Simulation summary

## Ru(0001) surface with a 1/4 ML p(2×2) oxygen adlayer in hcp hollow sites, N atom (in C3H9AlN; bonded to 3 C and Al) of reacted AlH3(NMe3) (split into C3H11AlN (on O and Ru) and H (on Ru)), adsorption density 0.99 nm⁻²
r2SCAN ΔSCF on r2SCAN+rVV10 geometries results
remark: not checked against measurements; other products may be lower; the hole is probably overscreened in this small cell
core-level N 1s binding-energy shift (relative to N bonded to 3 C and Al in gaseous AlH3(NMe3), after adding the adsorbate-free surface's work function): 0.31 eV
final-state (screening) part of the N 1s shift (relative to N bonded to 3 C and Al in gaseous AlH3(NMe3), after adding the adsorbate-free surface's work function): -1.53 eV